Simulation summary

crystal & symmetry & case & functional & remark & result & measured \\
\hline
Hf4Fe3Pt & P4/mmm & - & MACE-MPA-0 (machine-learned potential) & - & frequency of the lowest Γ-point optical mode (negative values denote imaginary frequencies) 39.45 cm^-1 & - \\
fluorite-type MgF2 & Fm-3m & - & PBEsol & - & Voigt–Reuss–Hill shear modulus 39.74 GPa; VRH-averaged elastic modulus E 106.8 GPa; stiffness matrix element C11 281.9 GPa; stiffness matrix element C12 30.29 GPa; stiffness matrix element C44 13.53 GPa & MgF2 (P42/mnm): shear modulus = 53.9 GPa, Young's modulus = 142 GPa (polycrystal, 293 K, hot pressed) \\
tetragonal TiIr$_2$Ga & I4/mmm & -3% uniaxial strain along [001] & HSE06 & - & density of electronic states g(E) within roughly 0.2 eV on either side of the Fermi level 0.190 states/eV per atom; mean magnitude of the group velocity on the Fermi surface 8.726 10⁵ m/s; elastic strain energy 12.19 meV/atom; tension-positive uniaxial stress -9.096 GPa & - \\
orthorhombic Lu$_3$AlO$_6$ & Cmc2$_1$ & +2.4% biaxial strain in the (100) plane & r2SCAN & - & mean atomic volume 12.8 Å3/atom & - \\
tetragonal Co$_4$CuIn$_5$ & P4/mmm & - & r2SCAN & - & density of electronic states g(E) within roughly 0.2 eV on either side of the Fermi level 0.472 states/eV per atom; near-E$_F$ spin polarization -26.31 %; max. atomic spin moment m$_s$ 1.050 μ_B & - \\
rhombohedral GaAl$_2$B$_2$P$_5$ & R3m & - & r2SCAN+D3(BJ) & - & directional harmonic mean hole mass ⟨1/m$_h$*⟩⁻¹ 0.361 m₀ & - \\
SO3 & P21/c & +4.5% shear strain between [001] and [010] & rev-vdW-DF2 & - & CBM effective mass 0.82 m₀ & - \\
rhombohedral MgSnF$_6$ & R-3 & - & SevenNet-0 (machine-learned potential) & - & mean atomic volume 14.7 Å3/atom & - \\
PdBr2 & Pa-3 & - & PET-OMAD-S (machine-learned potential) & - & longitudinal wave speed c$_L$ in a polycrystal 3.848 km s⁻¹; transverse elastic wave velocity in the polycrystal 1.684 km s⁻¹; Debye temperature from elastic constants 203.4 K & - \\
monoclinic LaAlSe$_2$ & Cm & - & PBEsol & - & median ħω of optical transitions 2.373 eV & - \\
orthorhombic O & Cmcm & started as Cmcm & LDA & - & mean atomic volume 10.0 Å3/atom & - \\
monoclinic CBr$_2$OS & P2$_1$/c & - & rVV10 & - & directional harmonic mean hole mass ⟨1/m$_h$*⟩⁻¹ 2.636 m₀; Voigt–Reuss–Hill shear modulus 6.02 GPa; VRH-averaged elastic modulus E 15.49 GPa; Poisson's ratio (Hill) 0.287 & - \\
hexagonal Pt$_2$Si$_3$ & P6$_3$/mmc & +3% biaxial strain in the (10-10) plane & r2SCAN & - & mean atomic volume 16.4 Å3/atom & - \\
tetragonal UPdAs$_2$ & P4/nmm & - & PBEsol & - & mean atomic volume 18.1 Å3/atom & - \\
Zr4Pt7Ge6 & Im-3m & at 10 GPa & r2SCAN & - & density of electronic states g(E) within roughly 0.4 eV on either side of the Fermi level 0.683 states/eV per atom & - \\
C30H32N2O2 & P-1 & at 1 GPa & DD-RSH-CAM & - & calculated band-gap energy 2.11 eV & - \\
triclinic C$_2$ClNO & P-1 & at 0.5 GPa & MGGAC & - & calculated smallest valence-to-conduction band gap at the same k-point 4.150 eV & - \\
cubic VMnFeGa & P-43m & - & LDA & doubtful: the result may owe much to the strain of another method's geometry & density of electronic states g(E) within roughly 0.4 eV on either side of the Fermi level 0.891 states/eV per atom; near-E$_F$ spin polarization -46.21 %; max. atomic spin moment m$_s$ 1.726 μ_B & - \\
monoclinic GaBr$_2$ & Cm & - & mTASK & - & directional harmonic mean hole mass ⟨1/m$_h$*⟩⁻¹ 0.739 m₀ & - \\
tetragonal BaCoSn$_3$ & I4mm & +2.4% shear strain between [110] and [001] & PBEsol & - & density of electronic states g(E) within roughly 0.2 eV on either side of the Fermi level 0.490 states/eV per atom; elastic strain energy 1.421 meV/atom; shear stress 0.773 GPa & - \\
tetragonal Ni$_5$CuGa$_4$ & P4/mmm & - & SOGGA & - & mean atomic volume 11.5 Å3/atom & - \\
trigonal CV$_2$ & P-3m1 & -2% biaxial strain in the (11-20) plane & r2SCAN & - & unit cell dimension a 2.842 angstrom; length of lattice vector c 4.411 angstrom; volumetric mass density 6.034 g/cm³; average nearest-neighbor distance ⟨d$_{NN}$⟩ 1.985 angstrom; distance from carbon to the closest atom in its first coordination shell 1.985 angstrom; first-shell C bond distance (max.) 2.015 angstrom & unstrained CV2 (Mo2C type, P-3m1): density = 5.75 g/cm³ (x-ray); unstrained CV2 (Mo2C type, pseudohexagonal, P-3m1): a = 2.906, c = 4.597 Å \\
cubic SrMnIn$_3$ & Pm-3m & - & PBEsol & - & Voigt–Reuss–Hill shear modulus 26.10 GPa; VRH-averaged elastic modulus E 67.04 GPa; frequency of the highest optical mode at Γ in the computed cell 294.4 cm^-1; max. atomic spin moment m$_s$ 2.354 μ_B; Poisson's ratio (Hill) 0.285; longitudinal wave speed c$_L$ in a polycrystal 3.715 km s⁻¹ & - \\
Na2ScSbSe2S2 & P2/m & - & LDA & - & directional harmonic mean hole mass ⟨1/m$_h$*⟩⁻¹ 0.337 m₀ & - \\
La3Ru2NiSn3 & P-62m & - & LDA (VWN) & - & density of electronic states g(E) within roughly 0.2 eV on either side of the Fermi level 0.662 states/eV per atom & - \\
orthorhombic CuInTe$_2$ & Pmn2$_1$ & +3% biaxial strain in the (001) plane, other dimensions held & r2SCAN & - & average nearest-neighbor distance ⟨d$_{NN}$⟩ 2.691 angstrom; distance from copper to the closest atom in its first coordination shell 2.623 angstrom; first-shell Cu bond distance (max.) 2.727 angstrom & - \\
tetragonal Sr$_2$Ir$_4$CuSb$_3$ & P-4m2 & - & vdW-DF-C09 & - & density of electronic states g(E) within roughly 0.2 eV on either side of the Fermi level 0.554 states/eV per atom & - \\
rhombohedral BeCu$_4$S$_5$ & R3m & - & PBEsol & - & formation enthalpy -0.38 eV atom⁻¹ & - \\
hexagonal Ta$_4$SnC$_2$As & P-6m2 & +2.4% biaxial strain in the (0001) plane & HSE12s & - & mean atomic volume 15.2 Å3/atom & - \\
triclinic C$_6$H$_{14}$P$_4$O$_4$Te$_2$ & P-1 & - & r2SCAN+D3(BJ) & - & CBM effective mass 0.75 m₀ & - \\
hexagonal TlAs$_2$ & P6/mmm & - & LDA & - & mean atomic volume 21.6 Å3/atom & - \\
PuAl3 & Pm-3m & +4.5% biaxial strain in the (001) plane, other dimensions held & mBEEF & - & magnetic moment per atom 0.00 μB per atom & - \\